First-principles data

gaseous CrI, name: chromium monoiodide | ωB97M-V//ωB97X-D3(BJ) (remark: not checked against measurements; a ground state's spin is unsure; probably a little low, as the bonds to iodine come out too short) | anion vertical detachment energy: 1.38 eV
amorphous 10:1:1 indium-gallium-zinc oxide, O atom (bonded to 2 In and 2 Ga; 3.97 Å from the defect) at interstitial H (charge -1; as H on metal; nearest metals In at 1.9 Å, In at 2.2 Å, In at 2.6 Å, In at 3.2 Å and In at 3.3 Å) | DFT-r2SCAN (remark: not checked against measurements; a learned potential made the glass; usually not the lowest form at this charge; without the cell's charged background, about 0.2 eV higher per unit of positive charge; with the core hole its sign may differ) | initial-state O 1s binding-energy shift (relative to its element's mean in the defect-free film): -0.33 eV | initial-state O 1s binding-energy shift (relative to the same atom without the defect): -0.01 eV
the gas-phase reaction Ru(C2H5)Cp(CO)2 + Si(OH)4 → Ru(OSi(OH)3)(C2H5)(CO)2 + CpH, second reactant: a molecular model of a silanol, in a model with no Si-H; surface modeled: silica | transition-state theory with Eckart tunneling on PBE0-D3(BJ)//ωB97X-D3(BJ) (remark: not checked against measurements; another of the model's groups binds in the highest saddle, which may lie too low; part of the path wasn't followed, so the barrier may be higher) | log10 of the rate constant in cm³ molecule⁻¹ s⁻¹ (100 °C, high-pressure limit): -32.2 | log10 of the rate constant in cm³ molecule⁻¹ s⁻¹ (200 °C, high-pressure limit): -28.9 | log10 of the rate constant in cm³ molecule⁻¹ s⁻¹ (300 °C, high-pressure limit): -26.7 | log10 of the rate constant in cm³ molecule⁻¹ s⁻¹ (400 °C, high-pressure limit): -25.2
gas-phase dissociative ionization e⁻ + SnCl4(NHMe2) → SnCl4 + HNMe2⁺ + 2 e⁻ | ωB97M-V//ωB97X-D3(BJ) (remark: not checked against measurements) | thermochemical threshold energy at 0 K: 9.03 eV
c-BP, O incorporated on the P sublattice (OP), charge state -1, off-center O, free-carrier scattering neglected | PBEsol (partly with r2SCAN force constants) + T-matrix and Boltzmann transport (remark: the same calculation in r2SCAN missed its lab check on dopants that give free carriers; from a small supercell, whose images affect the defect strongly) | lattice thermal conductivity at 300 K (1e17 defects/cm³): 492 W/(m K) | lattice thermal conductivity at 300 K (1e18 defects/cm³): 461 W/(m K) | lattice thermal conductivity at 300 K (1e19 defects/cm³): 328 W/(m K) | lattice thermal conductivity at 300 K (1e20 defects/cm³): 146 W/(m K) | lattice thermal conductivity at 300 K (1e21 defects/cm³): 48.9 W/(m K)
a-SiO_x with x = 1.75 (simulation cell: Si40O70), reaction Si-O + H2O → Si-OH + H-O of one molecule with one Si-O bond, at one 1.64 Å bond picked for a low transition state and for a low product, with the attacked Si bonded to 3 O and 1 Si, and the leaving O to 2 Si at an angle of 139° to the bond | PBE0-D3(BJ) on r2SCAN+rVV10 geometries (remark: not checked against measurements; the glass is a bond-switching model) | energy of the molecule beside the bond before it reacts (relative to the free gas and the empty glass): -0.35 eV
lutetium silicide (LuSi) in #63, DFT-r2SCAN optimised structure, c0 < a0 < b0 | r2SCAN + Boltzmann transport with a constant mean free path (remark: not checked against measurements) | transverse orbital magnetoresistance Δρ/ρ (averaged over three axes, with field times mean free path at 100 T nm): 0.60 % | transverse orbital magnetoresistance Δρ/ρ (averaged over three axes, with field times mean free path at 1000 T nm): 30 % | longitudinal orbital magnetoresistance Δρ/ρ (averaged over three axes, with field times mean free path at 100 T nm): 0.31 % | longitudinal orbital magnetoresistance Δρ/ρ (averaged over three axes, with field times mean free path at 1000 T nm): 15 %
the reaction H2O* + Cl* → HCl* + OH* on Co/Si-terminated CoSi2(110) | harmonic transition-state theory on optB88-vdW//rev-vdW-DF2 (remark: the same calculation in rev-vdW-DF2 missed its lab check on barriers) | log10 of the forward rate constant in s⁻¹ (200 °C, per site at unit coverages): 9.4 | log10 of the forward rate constant in s⁻¹ (300 °C, per site at unit coverages): 9.8 | log10 of the forward rate constant in s⁻¹ (400 °C, per site at unit coverages): 10.1 | log10 of the backward rate constant in s⁻¹ (300 °C, per site at unit coverages): 11.3
N on O's site in amorphous In-Ga-Zn oxide (In:Ga:Zn = 2:3:1), charge 0, with N bonded to Ga at 1.87 Å, Ga at 1.90 Å, In at 2.18 Å | DFT-r2SCAN (remark: a learned potential made the glass) | Bader charge of that N: -1.20 e
Ru in #194, Sn impurity on the (0001) surface, unreconstructed vicinal (01-19) surface, alternating A and B steps, mean terrace width 10.5 Å, Sn substituting for a surface Ru atom at the foot of the close-packed B step (triangular microfacet), one Sn per 8.1 Å of step length | DFT-PBEsol (remark: converged only to about 0.04 eV) | change in the work function from the clean surface's: -0.01 eV
amorphous In-Ga-Zn oxide (In:Ga:Zn = 2:1:3), O atom (bonded to 3 In and 1 Zn at 2.01 to 2.36 Å), defect-free, quenched sample 1 | HSE06 on r2SCAN geometries (remark: such values missed their lab check; a learned potential made the glass) | quadrupole coupling C_Q of ¹⁷O: 2.11 MHz
H on Se's site in free-standing monolayer InSe | rev-vdW-DF2 (remark: such values missed their lab check) | transition level above valence band (+1/0): 0.94 eV | transition level below conduction band (+1/0): 0.53 eV | transition level relative to the vacuum level (+1/0): -5.22 eV | transition level above valence band (0/-1): 1.25 eV | transition level below conduction band (0/-1): 0.21 eV | transition level relative to the vacuum level (0/-1): -4.91 eV
an isolated pair of neutral N and Cr atoms, lowest electronic state found, relative to the separate atoms | scalar-relativistic Hartree-Fock (remark: not checked against measurements) | interaction energy (0.1 Å apart): 12045.8 eV | interaction energy (0.125 Å apart): 8415.2 eV | interaction energy (0.15 Å apart): 6152.2 eV | interaction energy (0.2 Å apart): 3547.7 eV | interaction energy (0.25 Å apart): 2197.3 eV | interaction energy (0.3 Å apart): 1447.4 eV
Cr on Mo's site beside a vacancy of Se in free-standing monolayer 2H-MoSe2 | DFT-HSE06 (remark: the defect holds the carrier little better than the perfect sheet does; such values missed their lab check) | transition level above valence band (-1/-2): 2.24 eV | transition level below conduction band (-1/-2): -0.26 eV | transition level relative to the vacuum level (-1/-2): -3.49 eV
MoOBr(a) → MoO(a) + Br(a) on the Mo(110) facet | r2SCAN+rVV10//rev-vdW-DF2 (remark: the same calculation in rev-vdW-DF2 missed its lab check) | activation barrier from the adsorbed reactant: 0.30 eV
P-for-S substitution in a freestanding 1T-phase PtS2 monolayer | r2SCAN+rVV10 (remark: such values missed their lab check) | transition level above valence band (+1/0): 0.04 eV | transition level below conduction band (+1/0): 2.02 eV | transition level relative to the vacuum level (+1/0): -6.64 eV | transition level above valence band (0/-1): 1.23 eV | transition level below conduction band (0/-1): 0.83 eV | transition level relative to the vacuum level (0/-1): -5.45 eV